Simulation summary

crystal	symmetry	case	functional	remark	volume [Å³ per atom]
HfNbCl6	Fm-3m, No. 225	-	DFT-PBE	-	30
Si4Ge3C	P-43m, No. 215	under uniaxial strain of +3% in the [111] direction	DFT-PBEsol	-	18
AgCu4NiSn2	R3m, No. 160	at 8 GPa	DFT-PBEsol	-	14
Au2GeS3	Cc	-	SevenNet-0 (machine-learned potential)	doubtful: it relaxed to a cell whose proportions differ from the given one's by over 8%	25
CSi3	P-4m2, No. 115	-	DFT-PBEsol	-	15
Sn4SiSe10	P-3m1, No. 164	-	MACE-MPA-0+D3(BJ) (machine-learned potential)	-	25
TiSi	Cmmm	-1.6% biaxial strain in the (010) plane	DFT-r2SCAN	-	14
HfTa2ZrSi4	Pmm2	-	DFT-PBE	-	17